wurtzite AlN in P63mc, No. 186, Zr–O defect pair (ZrAl–ON), charge +1, spin 1/2, about Cs symmetry, nucleus: Al with 4 N at 1.86 to 1.93 Å, 2.95 Å from the atom with the most spin, mean of 2 alike by r2SCAN on HSE06 geometries -> quadrupole coupling constant CQ(²⁷Al) -5.12 MHz, Voronoi spin population of the atom 0.012 electrons
θ-Al2O3, N–N defect pair (NO–NO), charge +1, spin 1/2, on the O site with 3 Al at a mean 1.79 Å and the O site with 3 Al at a mean 1.79 Å, about C2h symmetry, nucleus: Al with 5 O at 1.85 to 2.00 Å and 1 N at 2.04 Å, 2.04 Å from the atom with the most spin, mean of 2 alike by HSE06 hybrid DFT (remark: this charge is never the stable one) -> quadrupole coupling constant CQ(²⁷Al) 2.62 MHz, EFG asymmetry (Vxx − Vyy)/Vzz 0.13, Voronoi spin population of the atom -0.002 electrons, s contribution to the site's PAW-sphere spin magnetisation -0.001 electrons, Np↑ − Np↓ in the atom's PAW sphere -0.002 electrons